Computed values

Q: What does DFT (r2SCAN) give for Si in place of Hf at the (100) twin boundary in m-HfO2 (charge 0, one solute atom per 1.10 nm²) (remark: not checked against measurements)?
A: The impurity segregation energy at the most favourable site with respect to a substitutional lattice site in bulk HfO2 (negative = exothermic) is -0.05 eV.